NH4Be2(BO3)F2 [R3]
functional: r2SCAN+rVV10 shifted to the HSE06 gap
E_onset (direct absorption, α = 1/μm): 8.62 eV
calculated onset–gap separation (E_onset − E_gap): 0.56 eV
E_onset (direct absorption, α = 10/μm): 10.06 eV
coefficient of direct absorption for 589 nm light: 0.00 per μm
η_max of an ideal 0.5 μm thick solar cell (direct transitions only): 0.0 %

Ca2Al(OH)6Br·2H2O [P-1]
functional: r2SCAN+rVV10 shifted to the HSE06 gap
refractive index n (λ → ∞): 1.58
ε∞: 2.51
index of refraction n for 589 nm light: 1.60
Δn(λ → ∞): 0.046
birefringence (λ = 589 nm): 0.048
constringence: 56
measured: Ca4Al2O6Br2(H2O)10 (hexagonal): refractive index 1.556 (at 589 nm, in the basal plane)

Ca3(SO4)3·2H2O [C2]
functional: HSE06
calculated energy band gap: 7.88 eV

Ca-Cu-Ag-Ga compound Ca2Cu3AgGa4 [P-4m2]
functional: r2SCAN
shear modulus: 26.0 GPa
E: 70.1 GPa
Poisson's ratio σ: 0.35
mass per unit volume: 6.05 g/cm3
bulk modulus: 76.5 GPa
Ranganathan–Ostoja-Starzewski anisotropy index: 1.0